Calculated properties

MACE-MPA-0 (machine-learned potential) gives TaNb2Si2 in P4/mbm a ΔE_f of -0.69 eV atom⁻¹.

PBEsol gives U2Ti in P6/mmm a ΔE_f of -0.10 eV atom⁻¹.

rVV10 predicts that C4H8N2S2 in C2/c has a ΔE_f of -0.02 eV atom⁻¹.

r2SCAN+rVV10 gives MgZrCoIn in F-43m a ΔE_f of -0.13 eV atom⁻¹.

SCAN+rVV10 predicts that ordered Sn0.5Ge0.25Si0.25 in R-3m (remark: doubtful: it includes the strain energy of another functional's geometry) has a ΔE_f of 0.16 eV atom⁻¹.

r²SCAN gives C5FeO5 in C2/c (remark: doubtful: it includes the strain energy of another functional's geometry) a ΔE_f of -0.71 eV atom⁻¹.

rVV10 gives C10H4F2O2Te in Pnma a ΔE_f of -0.27 eV atom⁻¹.

HSE06 predicts that BeCu2GeS4 in Ama2 has a ΔE_f of -0.59 eV atom⁻¹.

PET-OMat-S (machine-learned potential) predicts that the ruthenium silicide Ru5Si3 in Cmmm has a ΔE_f of -0.33 eV atom⁻¹.

LDA predicts that the Hf-Zr-Co-Bi compound Hf4Zr2CoBi2 in Amm2 has a ΔE_f of -0.38 eV atom⁻¹.

PBEsol gives La10Ag8LiZn in I4/mmm a ΔE_f of -0.19 eV atom⁻¹.

PET-OMAD-S (machine-learned potential) gives B6P in R-3m a ΔE_f of -0.28 eV atom⁻¹. When it is measured, the formation enthalpy is -129.7 kJ/mol (298 K, from white phosphorus; uncertainty up to 25 kcal/mol; assumed Debye temperature used, vapour equilibrium).

PBEsol gives the cobalt gallium germanide Co3Ga2Ge2 in R-3m a ΔE_f of -0.31 eV atom⁻¹.

BEEF-vdW gives La2AsSe in Fmmm a ΔE_f of -1.83 eV atom⁻¹.

MACE-MPA-0 (machine-learned potential) gives LaYGeN2O2 in P3m1 a ΔE_f of -1.84 eV atom⁻¹.

OFR2 predicts that CFN in P4/nmm (remark: doubtful: it includes the strain energy of another functional's geometry) has a ΔE_f of 0.01 eV atom⁻¹.